Within r2SCAN+U, orthorhombic Cs2MnSiO4 (Cmc2_1, #36) is found to have an electron effective mass m* of 0.44 m0. monoclinic Sr4AsPCl2 (P2/m, #10) was studied in r2SCAN+rVV10, where its electron effective mass m* equals 0.47 m0. Within r2SCAN+rVV10, monoclinic CsPuCl4 (P2_1/c, #14) is found to have an electron effective mass m* of 9.30 m0. trigonal CaGeSeO6 (P-31c, #163) was studied in r²SCAN, where its electron effective mass m* equals 0.65 m0. NaBaGaS3 (Pnma) was studied in r²SCAN, where its electron effective mass m* equals 0.67 m0. monoclinic LaAgSe2 (Cc, #9) was studied in r2SCAN+rVV10, where its electron effective mass m* equals 0.42 m0. orthorhombic K2SbCl3F2 (P2_12_12_1, #19) was studied in r²SCAN, where its electron effective mass m* equals 2.90 m0. LiAgPbBr4 (Imma) was studied in r2SCAN+rVV10, where its electron effective mass m* equals 0.53 m0. Within r2SCAN+rVV10, triclinic C15H12N2O4S (P-1, #2) is found to have an electron effective mass m* of 17.00 m0. Within r2SCAN+rVV10, trigonal Cs3RbAu2H6 (P-3m1, #164) is found to have an electron effective mass m* of 1.30 m0. Within r2SCAN+rVV10, Ba3Po2Se (P-3m1) is found to have an electron effective mass m* of 0.39 m0. monoclinic K2BaThO4 (P2/m, #10) was studied in r²SCAN, where its electron effective mass m* equals 0.60 m0. monoclinic Ba4Cu2O7 (P2_1/c, #14) was studied in r²SCAN, where its electron effective mass m* equals 7.50 m0. monoclinic RbCeBeSe3 (P2_1/m, #11) was studied in r2SCAN+rVV10, where its electron effective mass m* equals 28.00 m0. Within r²SCAN, trigonal K2PbF6 (P-3m1, #164) is found to have an electron effective mass m* of 0.99 m0. orthorhombic K3Al2Bi3 (Cmcm, #63) was studied in r2SCAN+rVV10, where its electron effective mass m* equals 0.48 m0. tetragonal ordered GaI0.8Br0.2 (I4, #79) was studied in r2SCAN+rVV10, where its electron effective mass m* equals 0.32 m0. tetragonal AgGa2AsSe2 (I-4m2, #119) was studied in r2SCAN+rVV10, where its electron effective mass m* equals 0.08 m0. tetragonal Sr2GaTaO6 (I4/m, #87) was studied in r²SCAN, where its electron effective mass m* equals 1.60 m0. monoclinic Sr2LaMoO6 (C2/m, #12) was studied in r2SCAN+U, where its electron effective mass m* equals 1.30 m0. Within r2SCAN+rVV10, triclinic CrH16C8O2Br2 (P-1, #2) is found to have an electron effective mass m* of 13.00 m0. rhombohedral Mg3PN (R-3c, #167) was studied in r²SCAN, where its electron effective mass m* equals 0.36 m0. rhombohedral C18H48Si4Sn (R3, #146) was studied in r2SCAN+rVV10, where its electron effective mass m* equals 0.97 m0. monoclinic C12H14Cl2N2O2 (C2/c, #15) was studied in r2SCAN+rVV10, where its electron effective mass m* equals 2.70 m0. Within r²SCAN, hexagonal Ba3Co(CN)3 (P6_3/m, #176) is found to have an electron effective mass m* of 1.00 m0. Within r2SCAN+rVV10, CuCr2O7·2H2O (P21/c) is found to have an electron effective mass m* of 18.00 m0. trigonal Rb2Pb2Si2O7 (P-3m1, #164) was studied in r²SCAN, where its electron effective mass m* equals 0.58 m0. monoclinic Na2Ca3PuS6 (C2/m, #12) was studied in r²SCAN, where its electron effective mass m* equals 8.50 m0. hexagonal SrAl2O4 (P6_122, #178) was studied in r²SCAN, where its electron effective mass m* equals 0.45 m0. Mg3As2 (R-3c) was studied in r²SCAN, where its electron effective mass m* equals 0.54 m0. Within r2SCAN+rVV10, triclinic Cs2(C6HO4Cl2)2(C6H2O4Cl2)·6H2O (P-1, #2) is found to have an electron effective mass m* of 10.00 m0. Within r²SCAN, triclinic Bi3AsO7 (P-1, #2) is found to have an electron effective mass m* of 0.76 m0.